DFT results

[DFT (LDA)] ordered MoSe₀.₂₅Te₁.₇₅ [Pm], +1.5% biaxial strain in the (001) plane: directional harmonic mean hole mass ⟨1/mh*⟩⁻¹ = 1.277 m0
[DFT-PBEsol] ZrTa₃C₄ [C2/m], +0.5% biaxial strain in the (001) plane: volume = 11.4 Å3/atom
[DFT-PBEsol] YScO₃ (yttrium orthoscandate) [P6₃/mmc]: calculated energy band gap = 3.19 eV [measured: YScO3 (amorphous): band gap = 6.0 eV (film)]
[PW91] Mn5C2 [C2/c], +3% biaxial strain in the (001) plane: calculated energy band gap = 0.00 eV
[DFT-PBE] Li₃Al₂ [R3̄m], +2% biaxial strain in the (0001) plane: average DOS within approximately ±0.2 eV of the Fermi level = 0.204 states/eV per atom, elastic strain energy = 5.265 meV atom⁻¹, mean in-plane stress (negative in compression) = 2.465 GPa
[DFT-PBE] Ti10NiAl4Sb [I422]: a = 10.39 angstrom, lattice parameter c = 4.992 angstrom
[DFT-PBEsol] MnSe (manganese monoselenide) [P6₃/mmc], +1.2% biaxial strain in the (11-20) plane (remark: not the ground state): a = 3.790 angstrom, lattice parameter c = 5.737 angstrom, ρ = 6.292 g/cm^3, average nearest-neighbour interatomic distance = 2.601 angstrom, minimum distance from Se to its nearest neighbors = 2.601 angstrom, first-shell Se bond distance (max.) = 2.621 angstrom [measured: unstrained MnSe (Fm-3m): density = 5.59 g/cm³; unstrained MnSe (NiAs type, P63/mmc): a = 3.87, c = 6.3 Å (powder, 4.2 K, neutron diffraction)]
[SCAN] CrAl₃O₆ [R3], at 1.5 GPa: maximum local spin moment = 2.834 μB